Calculated properties

[r²SCAN ΔSCF on r²SCAN+rVV10 geometries] (2×2)-O_fcc/Ir(111) at θ_O = 0.25, surface Ir atom (bonded to O and 9 Ir, and to Sn of the adsorbate; 1.1 Å below the adsorbate-free surface's top heavy atom) beside intact adsorbed SnCl4, coverage 0.98 per nm² (remark: its lab check passed, but had no case like this; at best metastable, as a reacted form is lower): Ir 4f7/2 binding energy (referenced to the Fermi level, calibrated to one measured line) = 60.82 eV, Ir 4f7/2 core-level shift with respect to the substrate line = 0.01 eV, Ir 4f7/2 BE shift from the substrate line (initial-state part only) = -0.16 eV, Ir 4f7/2 XPS shift due to final-state effects, measured from the substrate's own peak = 0.17 eV